Within r2SCAN, Mg2SnGeP4 (space group I-4) is found to have a calculated energy band gap of 1.88 eV.

Na₂PdH₆ (space group #225) was studied in r²SCAN+rVV10, where its modulus of rigidity equals 18 GPa and its E equals 44 GPa.

The (321) surface of Nb3Ag (space group Pm-3n) was studied in r²SCAN+rVV10, where its surface energy γ equals 2.52 J/m2.

SrCaN (space group #160) was studied in r2SCAN, where its modulus of rigidity equals 13 GPa and its E equals 35 GPa.

Within r²SCAN with independent particles and HSE06's gap, where absorption reaches 1 per μm, GaAsHI (space group #156) is found to have an E(α = 1 μm⁻¹) of 1.25 eV.

Within r2SCAN, CaNi2O4 (space group P21/m) is found to have a volumetric mass density of 4.86 g/cm3, an energy above the lowest-energy combination of other phases of -28 meV atom⁻¹ and a cohesive energy per atom of 5.00 eV/atom.

Within r2SCAN, Mg₄Pt₇Ga₆ (space group #229) is found to have a volumetric mass density of 11.38 g/cm3, an energy above the lowest-energy combination of other phases of 3 meV atom⁻¹, a cohesive energy per atom of 4.51 eV/atom and a Fermi-level density of states of 0.34 per eV per atom.

Within vdW-DF3-opt2, Ga3SiAsTeSe2 (space group P3m1) is found to have a heat of formation of -0.34 eV/atom.

HfVP (space group #62) was studied in r2SCAN, where its volumetric mass density equals 9.71 g/cm3, its energy above the lowest-energy combination of other phases equals -146 meV atom⁻¹, its cohesive energy per atom equals 5.98 eV/atom and its Fermi-level density of states equals 0.42 per eV per atom.

MnPt₃O₄ (space group #223) was studied in r²SCAN+U, where its average volume per atom equals 12.0 Å^3/atom.

ordered Cs₀.₅Na₀.₅VO₃ (010) (space group #15) was studied in r2SCAN, where its E_vac − E_VBM equals 6.55 eV.

Within r2SCAN, MgIn₂SiP₄ (space group #121) is found to have a bulk modulus B0 of 73 GPa.

TiSeS₂ (space group #11) (carriers: electrons) was studied in HSE06 with spin-orbit coupling where it matters, at 300 K, where its density of states effective mass for electrons mde with the HSE06 hybrid functional equals 1.32 m0.

Within r2SCAN, CaCo₂O₄ (space group #11) is found to have a calculated energy band gap of 1.79 eV.

Within PBEsol, Co₃Be₃SiB₂ (space group #189) is found to have a total magnetic moment per atom of 0.00 μB/atom.

Within r²SCAN+rVV10, Tl₂MoS₄ (space group #62) is found to have a volumetric mass density of 5.53 g/cm3, an energy above the lowest-energy combination of other phases of 45 meV atom⁻¹ and a cohesive energy per atom of 3.86 eV/atom.

Ta₆O (space group #12) was studied in r2SCAN, where its modulus of rigidity equals 85 GPa and its E equals 227 GPa.

La₂Bi₁₂O₁₄(TeO₃)₄TeSe₂ (space group #42) was studied in r²SCAN+rVV10, where its heat of formation equals -1.51 eV/atom.

Within r²SCAN+U, CuNiO₂ (space group #12) is found to have a largest site-resolved magnetic moment of 1.65 μB, a magnetization of 0.00 T and a ferromagnetic stabilization energy relative to the lowest competing magnetic order of -102 meV per magnetic atom.

Within MPB, on r²SCAN with the gap of HSE06, Al4SiCN4 (space group Cmc21) is found to have a min. wavelength for anomalous dispersion (negative β2) in a waveguide of 553 nm.

Cr₂O₄F (space group #15) (gap: HSE06, wavelength: 193, thickness: 500) was studied in an independent-particle absorption spectrum (r²SCAN, shifted to HSE06's gap), where its calculated blueshift of the optical absorption onset from the electronic band gap equals 0.21 eV, its refractive index at a wavelength of 193 nm equals 1.98 and its double refraction for 193 nm light equals 0.389.

Within r²SCAN+D4, LiCuS (space group #216) is found to have a total magnetic moment per atom of 0.00 μB/atom.

Within Boltzmann equation in the hybrid HSE06, with Se's mass set to 32.1, Mg₁₂SeS₂₂ (space group #143) (temperature: 300, mass of: Se, mass: 32.1) is found to have a ⟨κl⟩ (300 K, BTE, HSE06, one element assigned a different mass) of 2.62 W/(m·K), a largest principal value of the HSE06 BTE lattice thermal conductivity tensor at 300 K after mass substitution on one element of 2.79 W/(m·K), a lattice thermal conductivity along the least conductive direction at 300 K (BTE, HSE06, atomic mass of one element changed) of 2.26 W/(m·K), a lattice thermal conductivity anisotropy ratio κ_max/κ_min at 300 K (BTE, HSE06, one element's mass changed) of 1.23, a mean lattice thermal conductivity κl at 300 K from HSE06 Boltzmann transport, with all elements monoisotopic and one assigned a different mass of 2.64 W/(m·K) and an average phonon linewidth-to-frequency ratio at 300 K from the HSE06 Boltzmann transport equation with the mass of one element altered of 1.97 %.

Within r2SCAN, LiLaMg₂ (space group #129) is found to have a volumetric mass density of 3.14 g/cm3, an energy above the lowest-energy combination of other phases of 18 meV atom⁻¹, a cohesive energy per atom of 2.33 eV/atom and a Fermi-level density of states of 0.36 per eV per atom.

Within PBEsol, ScHfN2 (space group P4/mmm) is found to have an electrical resistivity of a square nanowire 8 nm wide at 300 K of 17.6 μΩ cm.

Within r2SCAN, Re3CoOs (space group Pmma) is found to have a heat of formation of -0.03 eV/atom.

Within linear response in r²SCAN, Nb₅NiAl₂ (space group #140) (spin-orbit: if heavy) is found to have an electron-phonon coupling strength from r²SCAN with any correction for spin-orbit interaction of 0.51.

Within Boltzmann equation in r²SCAN, MgZnSiO4 (space group Pnma) (temperature: 300) is found to have a BTE-calculated mean phonon thermal conductivity κph at 300 K using the r²SCAN functional of 4.25 W/(m·K), a minimum over directions of the r2SCAN lattice thermal conductivity (LTC) at 300 K of 2.70 W/(m·K), a r2SCAN Boltzmann-transport lattice thermal conductivity anisotropy (highest/lowest direction) at 300 K of 2.00, an average frequency-normalised phonon linewidth at 300 K (Boltzmann transport, r2SCAN) of 2.90 % and a coherence fraction κC/(κP + κC) at 300 K from r2SCAN BTE calculations of 13.00 %.

Mo₃AlGe₅ (space group #5) was studied in r2SCAN, where its total magnetic moment per atom equals 0.00 μB/atom.

Within r²SCAN+U, CsFeF₆ (010) (space group #65) is found to have an E_vac − E_VBM of 9.39 eV.

LaAgOS (space group #129) (bands: hse06, direction: fastest, kelvin: 300, field: 100, length: 50, alpha: 0.76) was studied in ensemble Monte Carlo (on r²SCAN's valleys corrected by HSE06, with an input set by hand) (remark: with an input chosen by hand), where its v_drift (electrons, F = 100 kV/cm) equals 1.26 10⁷ cm/s, its average electron energy at 100 kV/cm equals 0.083 eV, its electron v_avg from x = 0 to 50 nm under an applied field of 100 kV/cm equals 1.18 10⁷ cm/s and its Monte Carlo electron mobility along the field equals 170 cm²/Vs.

Within r2SCAN, NaCoPdO₄ (001) (space group #74) (NSP calculation) is found to have a surface energy γ of 1.45 J/m2.